Computed values

MnSb2O6 (space group P321), element: Cu
functional: HSE06
avg. E_bind per interstitial Cu atom: -1.35 eV
ΔV/V0 on Cu insertion: 24.3 %
calculated band gap after filling with copper: 1.48 eV